Simulation summary

According to r2SCAN meta-GGA, La3Pt4Ge4 (Immm) has a formation enthalpy of -0.99 eV per atom.

According to HSE06 hybrid DFT, tetragonal CsAuSe (No. 139) has a formation enthalpy of -0.84 eV per atom.

At the r2SCAN meta-GGA level, tetragonal Ba$_{3}$FeS$_{5}$ (No. 140) shows a formation enthalpy of -1.76 eV per atom.

At the r2SCAN meta-GGA level, rhombohedral K$_{2}$UTcO$_{6}$ (No. 166) shows a formation enthalpy of -2.42 eV per atom.